Calculations on Ag3La2Y (space group P4/mmm) with r2SCAN meta-GGA yield an optical dielectric constant (real part, 633 nm) of -4.5 and an ε″(633 nm) of 9.4.